Simulation summary

compound & space group & theory & result \\
\hline
OsTiLaO6 & P312, trigonal & r²SCAN & dNN(Os–O) 1.96 Å; dNN(Ti–O) 1.96 Å; dNN(La–O) 2.44 Å \\
Ce5P4S & Immm, orthorhombic & r²SCAN & dNN(Ce–P) 2.92 Å; dNN(Ce–S) 2.96 Å \\
Ag5HfMg4 & P4/mmm, tetragonal & r²SCAN & dNN(Mg–Ag) 2.85 Å; dNN(Hf–Ag) 2.97 Å \\
Sn3EuI8 & R-3m, rhombohedral & r²SCAN+rVV10 & dNN(Sn–I) 3.19 Å; dNN(Eu–I) 3.22 Å \\
Al2Au3Pd & C2/m, monoclinic & r²SCAN & dNN(Pd–Al) 2.56 Å; dNN(Au–Al) 2.60 Å \\
NiMg4Sb & Immm, orthorhombic & r²SCAN & smallest nickel–nickel separation d_min 2.28 Å; dNN(Mg–Ni) 2.49 Å; dNN(Mg–Sb) 2.93 Å \\
MoTl2O2F4 & Ama2, orthorhombic & r²SCAN & dNN(Mo–O) 1.72 Å; dNN(Mo–F) 1.89 Å; dNN(Tl–F) 2.71 Å \\
MnVAs2 & Pnnm, orthorhombic & r²SCAN & dNN(Mn–As) 2.54 Å; dNN(V–As) 2.57 Å \\
NbRu6Al5 & Cmmm & r²SCAN & dNN(Ru–Al) 2.57 Å; dNN(Nb–Ru) 2.64 Å \\
Ni3V & Pmmn, orthorhombic & r²SCAN & smallest nickel–nickel separation d_min 2.45 Å; dNN(V–Ni) 2.46 Å \\
Sn3SbTe2 & I4mm, tetragonal & r²SCAN+rVV10 & dNN(Sn–Sb) 3.01 Å; dNN(Sn–Te) 3.03 Å \\
Ni2Hf6S & C2/m, monoclinic & r²SCAN & dNN(Hf–S) 2.50 Å; dNN(Hf–Ni) 2.56 Å \\
Ir4NiLa2Si3 & P-4m2, tetragonal & r²SCAN & dNN(Ir–Si) 2.44 Å; dNN(Ni–Ir) 2.47 Å; dNN(La–Ir) 3.15 Å \\
CrSnO4B & Pnma, orthorhombic & r²SCAN+U & dNN(B–O) 1.37 Å; dNN(Cr–O) 1.95 Å; dNN(Sn–O) 2.21 Å \\
HgLa7Br12 & R-3, rhombohedral & r²SCAN+rVV10 & dNN(La–Br) 3.04 Å; dNN(La–Hg) 3.08 Å \\
WOTe7Cl5 & Pcca, orthorhombic & r²SCAN+rVV10 & dNN(W–O) 1.74 Å; dNN(W–Cl) 2.35 Å; smallest tellurium–tellurium separation d_min 2.76 Å; dNN(Te–Cl) 3.14 Å \\